[rVV10] Al3InO4Cl4 in Fmm2: average volume per atom = 16.4 Å³/atom
[r2SCAN+D3(BJ)+SOC] Zr3S3Se2Te in P3m1, #156, -1.6% (0001) biaxial strain: average volume per atom = 24.3 Å³/atom
[HSE06+BSE] AlB2N3 in I-4m2: lowest direct exciton binding energy = 0.316 eV, n at 589 nm including e–h interaction = 2.174
[SG4] LiSrP in P-6m2, -2.4% biaxial strain in the (11-20) plane: ΔE vs. the undeformed cell = 9.320 meV/atom, ⟨σ_∥⟩ (tension positive) = -2.857 GPa
[GGA-PBEsol] ScAuZnAl in F-43m (remark: without LO-TO splitting): highest-frequency Γ mode without LO–TO splitting = 239 cm⁻¹
[r²SCAN] ZrPdGe2 in P4/nmm: phonon-limited basal-plane resistivity at room temperature = 36.32 μΩ cm, c-axis electron-phonon resistivity at room temperature = 58.17 μΩ cm, EPC constant λ = 0.449, electron MFP at room temperature = 5.001 nm
[PET-OMat-S (machine-learned potential)] MnAuPt6 in Fm-3m, #225 (remark: not the ground state): formation enthalpy = -0.14 eV atom⁻¹
[rVV10] Mn2CaO8 in P-3m1, #164: average volume per atom = 14.5 Å³/atom
[GGA-PBEsol] ZrGe2C3 in Imm2, #44: average volume per atom = 13.3 Å³/atom
[MACE-MPA-0 (machine-learned potential)] PtAuTiMg in F-43m, #216: B_0 = 128 GPa
[r²SCAN] CuBa2O4 in I4/mmm, #139: formation enthalpy = -1.94 eV atom⁻¹
[SevenNet-l3i5 (machine-learned potential)] ordered CdS0.25Se0.5Te0.25 in P4/mmm, #123: Voigt–Reuss–Hill shear modulus = 25.00 GPa, isotropic Young's modulus in the Voigt–Reuss–Hill (VRH) scheme = 65.77 GPa, c11 = 91.83 GPa, c12 = 45.33 GPa, c13 = 40.15 GPa, c33 = 100.0 GPa